Calculated properties

1. dissociation of adsorbed POF3 into adsorbed PF2O and F on Mo(110): harmonic transition-state theory on r2SCAN+rVV10//rev-vdW-DF2 (remark: the same calculation in rev-vdW-DF2 missed its lab check on barriers) decadic logarithm of the forward rate coefficient in s⁻¹ at 200 °C 12.5, decadic logarithm of the forward rate coefficient in s⁻¹ at 300 °C 12.5, decadic logarithm of the forward rate coefficient in s⁻¹ at 400 °C 12.6, log10 of the reverse rate constant in s⁻¹ at 300 °C, per site at unit coverages -1.0, log10 of the fraction of gas-phase collisions with the surface that lead to reaction at 300 °C 0.0
2. CH3C(O)CHCCHC* + O* → CH2C(O)CHCCHC* + OH* on Ru(0001): harmonic transition-state theory on optB88-vdW//rev-vdW-DF2 (remark: the same calculation in rev-vdW-DF2 missed its lab check on barriers; the barrier may be too low, as DFT didn't follow the whole path) lg(kf/s⁻¹) at 200 °C, site-normalised, unit coverages -2.6, lg(kf/s⁻¹) at 300 °C, site-normalised, unit coverages 0.1, lg(kf/s⁻¹) at 400 °C, site-normalised, unit coverages 1.9, log10 of the reverse rate constant in s⁻¹ at 300 °C, per site at unit coverages 4.2
3. reaction Al(N(CH3)2)(CH3)* → Al(CH3)* + N(CH3)2* on W(110): harmonic transition-state theory on r2SCAN+rVV10//rev-vdW-DF2 (remark: the same calculation in rev-vdW-DF2 missed its lab check on barriers) decadic logarithm of the forward rate coefficient in s⁻¹ at 200 °C 9.3, decadic logarithm of the forward rate coefficient in s⁻¹ at 300 °C 9.9, decadic logarithm of the forward rate coefficient in s⁻¹ at 400 °C 10.3, log10 of the reverse rate constant in s⁻¹ at 300 °C, per site at unit coverages 6.9
4. elementary step cyclo[CCHCH2CHCHCHCH2CH]* → cyclo[CCCH2CHCHCHCH2CH]* + H* on the Rh(111) surface: harmonic transition-state theory on optB88-vdW//rev-vdW-DF2 (remark: the same calculation in rev-vdW-DF2 missed its lab check on barriers) decadic logarithm of the forward rate coefficient in s⁻¹ at 200 °C 8.8, decadic logarithm of the forward rate coefficient in s⁻¹ at 300 °C 9.5, decadic logarithm of the forward rate coefficient in s⁻¹ at 400 °C 10.1, log10 of the reverse rate constant in s⁻¹ at 300 °C, per site at unit coverages 8.0
5. splitting of chemisorbed SiBrI into adsorbed SiBr and an iodine adatom on Si-terminated C54-type TiSi2(111): harmonic transition-state theory on rev-vdW-DF2 (remark: this method missed its lab check on barriers; no saddle, as the path falls straight to the products) decadic logarithm of the forward rate coefficient in s⁻¹ at 200 °C 9.6, decadic logarithm of the forward rate coefficient in s⁻¹ at 300 °C 10.2, decadic logarithm of the forward rate coefficient in s⁻¹ at 400 °C 10.6, log10 of the reverse rate constant in s⁻¹ at 300 °C, per site at unit coverages 8.9
6. Mo(NH)F2* → MoF2* + NH* on the Mo/N-terminated β-Mo2N(001) surface: harmonic transition-state theory on RPBE//rev-vdW-DF2 decadic logarithm of the forward rate coefficient in s⁻¹ at 200 °C -0.3, decadic logarithm of the forward rate coefficient in s⁻¹ at 300 °C 2.1, decadic logarithm of the forward rate coefficient in s⁻¹ at 400 °C 3.8, log10 of the reverse rate constant in s⁻¹ at 300 °C, per site at unit coverages 5.9
7. dissociation of adsorbed HCO into adsorbed CH and an adsorbed O atom on Si-terminated PtSi(011) (axes b < a < c): harmonic transition-state theory on RPBE//rev-vdW-DF2 decadic logarithm of the forward rate coefficient in s⁻¹ at 200 °C 0.6, decadic logarithm of the forward rate coefficient in s⁻¹ at 300 °C 2.9, decadic logarithm of the forward rate coefficient in s⁻¹ at 400 °C 4.5
8. reaction SiH2N(C(CH3)(NCH(CH3)2))(CH(CH3)2)* → iPr-amd* + SiH2* on Ni/Si-terminated NiSi(010) (axes b < a < c), iPr-amd: N,N'-diisopropylacetamidinate: harmonic transition-state theory on RPBE//rev-vdW-DF2 decadic logarithm of the forward rate coefficient in s⁻¹ at 200 °C 2.0, decadic logarithm of the forward rate coefficient in s⁻¹ at 300 °C 3.9, decadic logarithm of the forward rate coefficient in s⁻¹ at 400 °C 5.2, log10 of the reverse rate constant in s⁻¹ at 300 °C, per site at unit coverages -1.4
9. reaction IrO(cod)* → IrO* + cod* on Ir(111), cod: 1,5-cyclooctadiene: harmonic transition-state theory on rev-vdW-DF2 (remark: this method missed its lab check on barriers) decadic logarithm of the forward rate coefficient in s⁻¹ at 200 °C -5.4, decadic logarithm of the forward rate coefficient in s⁻¹ at 300 °C -1.9, decadic logarithm of the forward rate coefficient in s⁻¹ at 400 °C 0.6, log10 of the reverse rate constant in s⁻¹ at 300 °C, per site at unit coverages -1.5
10. reaction SiClOH* → OH* + SiCl* on Mo/Si-terminated tetragonal MoSi2(110): harmonic transition-state theory on RPBE//rev-vdW-DF2 decadic logarithm of the forward rate coefficient in s⁻¹ at 200 °C 0.6, decadic logarithm of the forward rate coefficient in s⁻¹ at 300 °C 2.5, decadic logarithm of the forward rate coefficient in s⁻¹ at 400 °C 3.9, log10 of the reverse rate constant in s⁻¹ at 300 °C, per site at unit coverages 5.6
11. CCCC* → CCC* + C* on Si-terminated NiSi2(111): harmonic transition-state theory on optB88-vdW//rev-vdW-DF2 (remark: the same calculation in rev-vdW-DF2 missed its lab check on barriers; the surface itself rearranges; a much lower path may exist) decadic logarithm of the forward rate coefficient in s⁻¹ at 200 °C -9.3, decadic logarithm of the forward rate coefficient in s⁻¹ at 300 °C -5.3, decadic logarithm of the forward rate coefficient in s⁻¹ at 400 °C -2.4
12. reaction Co(EtCp)* → Co* + (EtCp)* on Si-terminated CoSi2(111): harmonic transition-state theory on RPBE//rev-vdW-DF2 (remark: no saddle was found on the path) decadic logarithm of the forward rate coefficient in s⁻¹ at 200 °C -1.7, decadic logarithm of the forward rate coefficient in s⁻¹ at 300 °C 1.1, decadic logarithm of the forward rate coefficient in s⁻¹ at 400 °C 3.1, log10 of the reverse rate constant in s⁻¹ at 300 °C, per site at unit coverages 10.7
13. surface reaction Sc(N(CH3)2)(ads) → Sc(ads) + N(CH3)2(ads) on Al3Sc(111), Al/Sc-terminated: harmonic transition-state theory on optB88-vdW//rev-vdW-DF2 (remark: the same calculation in rev-vdW-DF2 missed its lab check on barriers) decadic logarithm of the forward rate coefficient in s⁻¹ at 200 °C -0.2, decadic logarithm of the forward rate coefficient in s⁻¹ at 300 °C 2.1, decadic logarithm of the forward rate coefficient in s⁻¹ at 400 °C 3.8, log10 of the reverse rate constant in s⁻¹ at 300 °C, per site at unit coverages 10.1
14. the reaction Al(C2H5)2* → Al(C2H5)* + C2H5* on Al-terminated Al3Ti(110): harmonic transition-state theory on rev-vdW-DF2 (remark: this method missed its lab check on barriers; no saddle, as the path falls straight to the products) decadic logarithm of the forward rate coefficient in s⁻¹ at 200 °C 12.1, decadic logarithm of the forward rate coefficient in s⁻¹ at 300 °C 12.1, decadic logarithm of the forward rate coefficient in s⁻¹ at 400 °C 12.1, log10 of the reverse rate constant in s⁻¹ at 300 °C, per site at unit coverages 11.9
15. surface decomposition of SiClI2* to SiI2* + Cl* on the Si termination of tetragonal-phase WSi2(112): harmonic transition-state theory on optB88-vdW//rev-vdW-DF2 (remark: the same calculation in rev-vdW-DF2 missed its lab check on barriers; no saddle was found on the path) decadic logarithm of the forward rate coefficient in s⁻¹ at 200 °C 9.9, decadic logarithm of the forward rate coefficient in s⁻¹ at 300 °C 10.5, decadic logarithm of the forward rate coefficient in s⁻¹ at 400 °C 11.0
16. dissociation of adsorbed IrH(PF3)4 into adsorbed Ir(PF3)4 and an adsorbed H atom on Si-terminated IrSi(011) (axes b < a < c): harmonic transition-state theory on r2SCAN+rVV10//rev-vdW-DF2 (remark: the same calculation in rev-vdW-DF2 missed its lab check on barriers; the barrier may be too low, as DFT didn't follow the whole path) decadic logarithm of the forward rate coefficient in s⁻¹ at 200 °C 11.0, decadic logarithm of the forward rate coefficient in s⁻¹ at 300 °C 11.4, decadic logarithm of the forward rate coefficient in s⁻¹ at 400 °C 11.6, log10 of the reverse rate constant in s⁻¹ at 300 °C, per site at unit coverages 5.1, log10 of the fraction of gas-phase collisions with the surface that lead to reaction at 300 °C 0.0
17. the reaction SiN* → N* + Si* on Si-terminated NbSi2(10-12): harmonic transition-state theory on r2SCAN+rVV10//rev-vdW-DF2 (remark: the same calculation in rev-vdW-DF2 missed its lab check on barriers) decadic logarithm of the forward rate coefficient in s⁻¹ at 200 °C 1.3, decadic logarithm of the forward rate coefficient in s⁻¹ at 300 °C 3.3, decadic logarithm of the forward rate coefficient in s⁻¹ at 400 °C 4.7
18. splitting of CH2CH* into co-products CH2* and CH* on the (0001) face of cobalt: harmonic transition-state theory on RPBE//rev-vdW-DF2 decadic logarithm of the forward rate coefficient in s⁻¹ at 200 °C 4.0, decadic logarithm of the forward rate coefficient in s⁻¹ at 300 °C 5.6, decadic logarithm of the forward rate coefficient in s⁻¹ at 400 °C 6.7, log10 of the reverse rate constant in s⁻¹ at 300 °C, per site at unit coverages 6.8
19. SiBr2Cl2(ads) → SiBr2Cl(ads) + Cl(ads) on TiSi(210) (Si termination, b < c < a setting): harmonic transition-state theory on rev-vdW-DF2 (remark: this method missed its lab check on barriers; only an estimate, as no saddle converged) decadic logarithm of the forward rate coefficient in s⁻¹ at 200 °C 9.3, decadic logarithm of the forward rate coefficient in s⁻¹ at 300 °C 9.9, decadic logarithm of the forward rate coefficient in s⁻¹ at 400 °C 10.2, log10 of the reverse rate constant in s⁻¹ at 300 °C, per site at unit coverages -7.1, log10 of the fraction of gas-phase collisions with the surface that lead to reaction at 300 °C -1.2
20. CH3CHCH2* -> CH3CHCH* + H* on δ-Ni2Si(100) with Ni termination, in the b < a < c setting: harmonic transition-state theory on r2SCAN+rVV10//rev-vdW-DF2 (remark: the same calculation in rev-vdW-DF2 missed its lab check on barriers) decadic logarithm of the forward rate coefficient in s⁻¹ at 200 °C 4.6, decadic logarithm of the forward rate coefficient in s⁻¹ at 300 °C 6.0, decadic logarithm of the forward rate coefficient in s⁻¹ at 400 °C 7.1, log10 of the reverse rate constant in s⁻¹ at 300 °C, per site at unit coverages 8.9, log10 of the fraction of gas-phase collisions with the surface that lead to reaction at 300 °C 0.0
21. the reaction SiCl* → Cl* + Si* on Co/Si-terminated CoSi(100): harmonic transition-state theory on rev-vdW-DF2 (remark: this method missed its lab check on barriers) decadic logarithm of the forward rate coefficient in s⁻¹ at 200 °C 11.6, decadic logarithm of the forward rate coefficient in s⁻¹ at 300 °C 11.8, decadic logarithm of the forward rate coefficient in s⁻¹ at 400 °C 11.9, log10 of the reverse rate constant in s⁻¹ at 300 °C, per site at unit coverages 12.1
22. Ti(NH)I2(a) → Ti(NH)I(a) + I(a) on TiN(100)-N/Ti: harmonic transition-state theory on optB88-vdW//rev-vdW-DF2 (remark: the same calculation in rev-vdW-DF2 missed its lab check on barriers; no saddle was found on the path) decadic logarithm of the forward rate coefficient in s⁻¹ at 200 °C 4.5, decadic logarithm of the forward rate coefficient in s⁻¹ at 300 °C 6.2, decadic logarithm of the forward rate coefficient in s⁻¹ at 400 °C 7.3, log10 of the reverse rate constant in s⁻¹ at 300 °C, per site at unit coverages 12.7
23. elementary step cyclo[C(CH2CH3)(SiI3)CHCHCHCH]* ⟶ cyclo[C(CH2CH3)(SiI2)CHCHCHCH]* + I* on the Ru/Si-terminated (110) facet of RuSi in the CsCl structure: harmonic transition-state theory on r2SCAN+rVV10//rev-vdW-DF2 (remark: the same calculation in rev-vdW-DF2 missed its lab check on barriers) decadic logarithm of the forward rate coefficient in s⁻¹ at 200 °C 7.6, decadic logarithm of the forward rate coefficient in s⁻¹ at 300 °C 8.5, decadic logarithm of the forward rate coefficient in s⁻¹ at 400 °C 9.1, log10 of the reverse rate constant in s⁻¹ at 300 °C, per site at unit coverages -10.7, log10 of the fraction of gas-phase collisions with the surface that lead to reaction at 300 °C 0.0
24. NCH2CH2N(a) → NCH2CHN(a) + H(a) on NiAl(110)-Al/Ni: harmonic transition-state theory on r2SCAN+rVV10//rev-vdW-DF2 (remark: the same calculation in rev-vdW-DF2 missed its lab check on barriers) decadic logarithm of the forward rate coefficient in s⁻¹ at 200 °C 5.2, decadic logarithm of the forward rate coefficient in s⁻¹ at 300 °C 6.6, decadic logarithm of the forward rate coefficient in s⁻¹ at 400 °C 7.6, log10 of the reverse rate constant in s⁻¹ at 300 °C, per site at unit coverages 7.3